| compound | symmetry | method | result |
|---|---|---|---|
| Cs4Al2S5 | P-1 | r²SCAN+rVV10 | Bader partial charge averaged over Cs sites 0.80 e; Bader partial charge averaged over Al sites 2.34 e; Bader partial charge averaged over S sites -1.58 e |
| Na2GeIr2S6 | C2/m | r²SCAN | V_zz(Na) -0.28 ×10²¹ V/m²; asymmetry parameter η of the Na EFG tensor 0.34; unsigned quadrupole coupling constant (QCC) of Na 0.700 MHz; highest zero-field quadrupole resonance frequency of the Na nuclei 0.357 MHz; V_zz(Ge) 6.13 ×10²¹ V/m²; asymmetry parameter η of the Ge EFG tensor 0.46 |
| monoclinic YPtAl | P2_1/m | r²SCAN | density of states at the Fermi level 0.54 per eV per atom |
| monoclinic Mn2(SO4)(OH)2 | C2/c | r²SCAN+U | mean Bader atomic volume of manganese 10.8 Å^3; mean Bader atomic volume of hydrogen 2.1 Å^3; mean Bader atomic volume of sulfur 3.5 Å^3; mean Bader atomic volume of oxygen 14.7 Å^3 |
| cubic ScZrNiIr | F-43m | r²SCAN | unscreened intraband plasma energy 3.59 eV; position of the lowest plasmon resonance 13.42 eV; plasmonic quality factor −ε_1/ε_2 at 633 nm 0.11; solar energy absorption of an opaque layer 44 %; visible light transmittance of a 10 nm film 40 %; mean imaginary part of the interband dielectric function from 800 to 2500 nm 41 |
| EuHf(AsO4)2 | C2 | r²SCAN | V/N 15 Å^3/atom |
| cubic MnTi4Se8 | F-43m | r²SCAN | net magnetization 0.5 Bohr magnetons per atom |
| monoclinic Rb2Nd2PaSe6 | C2/m | r²SCAN+rVV10 | V/N 35 Å^3/atom |